polar orthorhombic (Pca21) HfO2 with Sn on 6.25% of the cation sites and uncompensated vacancies on 1.56% of the O sites, stress-free, one quasi-random Hf30Sn2O63 cell by HSE06 (remark: not checked against measurements) -> mean static relative permittivity at constant strain 21.5, mean high-frequency relative permittivity 4.50, static k value along the long a-axis at fixed strain 18.9, static dielectric constant along b at fixed strain 22.8, polar-axis (c) static dielectric constant, strain-clamped 22.9
reaction of H₃PO₄ with GeF₃–OSiH₃ (model compound for oxidized SiGe) that cleaves the Ge–O linkage in aqueous solution, 3 additional explicit H₂O, etchant at 1 mol L⁻¹, associative reaction path by r2SCAN-D4/SMD//B3LYP-D4 (remark: this method missed its lab check; no saddle was found, so a constrained structure stands in for it) -> relative Gibbs energy of TS1 (Ge-O bond forming and H transfer, 25 °C, separated reactants taken as zero) 29.9 kJ mol⁻¹
the fcc Ir(111) / Al-terminated θ-CuAl2(110) junction, listed from the bottom up, matched at 3:1 surface cells, strained by up to 2%, close-packed rows parallel by r²SCAN (remark: an idealized interface) -> d⊥ between lower Ir and upper CuAl₂ 1.75 angstrom, shortest Ir-Al distance between the lower Ir and the upper CuAl₂ 2.44 angstrom, shortest Ir-Cu distance between the lower Ir and the upper CuAl₂ 2.68 angstrom
hexafluorobutadiene adsorbed on bare NiSi(010), in the setting Pnma, whose b is the shortest axis, coverage 0.89 per nm², reacted: split into C4F5 (on Ni and Si) and F (on Si), 1 C-F bond opened by vdW-DF2 (remark: not checked against measurements; the thin slab distorts; the surface is metastable, as it has a lower form; other products may be lower) -> reactive adsorption energy from the gas (negative if exothermic) -3.64 eV
pristine TiN(100), reaction [C2H3O2]* + Ru(dmbd)(CO)3 → [C2H3O2]Ru(dmbd)(CO)2* + CO (Ru(dmbd)(CO)3 = tricarbonyl(2,3-dimethylbutadiene)ruthenium) at a full inhibitor layer of acetic acid (bound by AcOH → C2H3O2* + ½ H2; 5.6 per nm²), less one molecule per cell,, supercell area 1.78 nm², p_gas = 10 Pa by transition-state theory on rev-vdW-DF2//r2SCAN+rVV10 (remark: not checked against measurements; a spectator ligand has slipped on or left its metal; an upper limit; assumes that the by-product leaves freely; its electronic state is in doubt; no saddle was found; the final products' energy is unknown; the products lie above the transition state; with estimated vibrations) -> log10(r_net / s⁻¹) per site at 150 °C, competing reactions neglected -26.3, log10(r_net / s⁻¹) per site at 250 °C, competing reactions neglected -21.8, log10(r_net / s⁻¹) per site at 350 °C, competing reactions neglected -18.8
reaction cyclo[CH(CH(CH3)2)CH2CH2CH(CH3)CH2CH2]* → cyclo[C(CH(CH3)2)CH2CH2CH(CH3)CH2CH2]* + H* on Ru(10-15) by RPBE//rev-vdW-DF2 (remark: the reactant is unbound in this method, so this means little) -> barrier height from the adsorbed reactant to the transition state 0.96 eV
amorphous Al₂O₃ with 7.2 OH/nm², reaction CH3S* + H* → MeSH at a full inhibitor layer of methanethiol (bound by MeSH + OH* → CH3S* + H2O; 4.5 per nm²), simulation cell cross-section 1.11 nm² by transition-state theory on rev-vdW-DF2//r2SCAN+rVV10 (remark: r2SCAN+rVV10 missed its lab check on layers' densities and losses; an unconfirmed saddle; one patch of a glass that a learned potential made; the slab has a lower form; with estimated vibrations) -> Arrhenius parameter Ea for the forward rate constant at 250 °C 0.94 eV, lg(k_forward/s⁻¹) at 250 °C 4.4, log10(k_−1/s⁻¹) for the reverse step at 250 °C 11.7
surface reaction Al(CH₃)₂ClF* + TiF₃* → Ti(CH₃)F₃* + Al(CH₃)ClF* on the Al-terminated γ-TiAl(110) surface by rev-vdW-DF2 (remark: the saddle is only one stage's, and another may be higher; the barrier may be too low, as DFT didn't follow the whole path; DFT didn't follow the whole path) -> d(Al–C) at the transition state for the bond being cleaved 2.87 angstrom, r(C···Ti) of the newly forming bond in the transition structure 2.27 angstrom, magnitude of the TS imaginary frequency with the slab atoms held fixed 46 cm^-1, net Bader charge of the adsorbate at the transition state -2.18 e, ZPE difference between transition state and initial state -0.01 eV